Computed values

## ZnO (P63mc) with Ti on 6.25% of the Zn sites (2.6×10²¹ cm⁻³), periodic array of neutral dopants, at the undoped r2SCAN lattice, no spin-orbit coupling
LAK on r²SCAN geometries results
remark: the same calculation in HSE06 missed its lab check; the band is ill-defined, so it's taken as rigid; dopant states pin the Fermi level, so the carrier count is an estimate
Fermi level above the valence band edge: 3.140 eV
rise of the absorption edge: 1.882 eV

## heavily antimony-doped 4H-SiC (P6_3mc) with 0.781% silicon-site substitution (3.8×10²⁰ cm⁻³), periodic supercell, dopant charge state q = 0, h site next to 4 C, undoped r2SCAN cell parameters, site point group 3m, SOC not included
r²SCAN results
remark: the same calculation in HSE06 missed its lab check; another form is close in energy, and other methods may prefer it
Fermi level above the valence band edge: 2.790 eV
optical effective mass of the electrons: 0.402 m_e
unscreened plasma energy: 1.14 eV

## GaAs (F-43m) with 6.25% of the Ga atoms replaced by Si (1.4×10²¹ cm⁻³), neutral dopants on a regular lattice, r2SCAN cell of the dopant-free crystal, SOC off
LAK on r²SCAN geometries results
remark: the same calculation in HSE06 missed its lab check; the sampled k-points may miss some valleys
Fermi level above the valence band edge: 2.020 eV
rise of the absorption edge: 0.672 eV
optical effective mass of the electrons: 0.251 m_e
unscreened plasma energy: 2.75 eV

## heavily doped SiGe (F-43m) with 1.56% substitution of Ge by P ([P] = 3.7×10²⁰ cm⁻³), atomically ordered alloy, neutral dopants on a regular lattice, r2SCAN cell of the dopant-free crystal, SOC off
LAK on r²SCAN geometries results
remark: the same calculation in HSE06 missed its lab check
Fermi level above the valence band edge: 1.225 eV
optical effective mass of the electrons: 0.353 m_e
unscreened plasma energy: 1.20 eV

## 3C-SiC (F-43m) with As on 6.25% of the C sites (3.0×10²¹ cm⁻³), periodic array of neutral dopants, at the undoped r2SCAN lattice, no spin-orbit coupling
HSE06 on r²SCAN geometries results
remark: this method missed its lab check; the Fermi level is uncertain
Fermi level above the valence band edge: 2.640 eV

## heavily doped Ge (Fd-3m) with P substituting for 1.85% of the host atoms (8.1×10²⁰ cm⁻³), neutral dopants arranged periodically, fixed undoped r2SCAN cell, without spin-orbit interaction, Ec evaluated at L
TASK on r²SCAN geometries results
remark: the same calculation in HSE06 missed its lab check; the band is ill-defined at some k-points; the Fermi level is uncertain; the sampled k-points may miss some valleys
Fermi level above the valence band edge: 1.168 eV
rise of the absorption edge: 0.509 eV

## InAs (F-43m) with 6.25% of the As atoms replaced by S (1.1×10²¹ cm⁻³), non-SOC calculation, ordered array of charge-neutral dopants, undoped r2SCAN+rVV10 cell parameters
r²SCAN results
remark: the same calculation in HSE06 missed its lab check; the sampled k-points may miss some valleys
Fermi level above the valence band edge: 1.513 eV
rise of the absorption edge: 1.504 eV
optical effective mass of the electrons: 0.258 m_e
unscreened plasma energy: 2.44 eV

## heavily hafnium-doped β-Ga2O3 (C2/m) with dopants occupying 8.33% of the gallium sites (3.2×10²¹ atoms/cm³), neutral dopants periodically arranged on sites with 6-fold oxygen coordination, undoped lattice constants from r2SCAN, SOC omitted
LAK on r²SCAN geometries results
remark: the same calculation in HSE06 missed its lab check
Fermi level above the valence band edge: 5.234 eV
rise of the absorption edge: 2.001 eV
optical effective mass of the electrons: 0.625 m_e
unscreened plasma energy: 2.64 eV

## Si3Ge (P-4m2) containing 1.5×10²¹ Sb atoms/cm³ in place of 4.17% of the Si atoms, ordered alloy, periodic array of neutral dopants, site beside 2 Si and 2 Ge, at the undoped r2SCAN lattice, site symmetry mm2, no spin-orbit coupling
LAK on r²SCAN geometries results
remark: the same calculation in HSE06 missed its lab check; another form is close in energy, and other methods may prefer it; the sampled k-points may miss some valleys
Fermi level above the valence band edge: 1.380 eV
optical effective mass of the electrons: 0.478 m_e
unscreened plasma energy: 2.08 eV

## Ga-site-doped InGaZnO4 (R3m, Hf/(Hf + Ga) = 6.25 at.%, N_Hf = 7.7×10²⁰ cm⁻³), Ga and Zn ordered into separate layers, periodic impurities in the neutral charge state, lattice vectors from r2SCAN before doping, SOC off
LAK on r²SCAN geometries results
remark: the same calculation in HSE06 missed its lab check
Fermi level above the valence band edge: 2.981 eV
rise of the absorption edge: 1.012 eV
optical effective mass of the electrons: 0.400 m_e
unscreened plasma energy: 1.63 eV

## 4H-SiC (P63mc) with N on 2.08% of the C sites (1.0×10²¹ cm⁻³), periodic array of neutral dopants, site beside 4 Si (quasi-cubic), at the undoped r2SCAN lattice, site symmetry 3m, no spin-orbit coupling
r²SCAN results
remark: the same calculation in HSE06 missed its lab check; another form is close in energy, and other methods may prefer it
Fermi level above the valence band edge: 2.911 eV
optical effective mass of the electrons: 0.424 m_e
unscreened plasma energy: 1.81 eV

## heavily doped Ge (Fd-3m) with Sb substituting for 1.56% of the host atoms (6.8×10²⁰ cm⁻³), neutral dopants arranged periodically, fixed undoped r2SCAN cell, without spin-orbit interaction, Ec evaluated at L
LAK on r²SCAN geometries results
remark: the same calculation in HSE06 missed its lab check; the sampled k-points may miss some valleys
Fermi level above the valence band edge: 1.118 eV
rise of the absorption edge: 0.360 eV
optical effective mass of the electrons: 0.180 m_e
unscreened plasma energy: 2.29 eV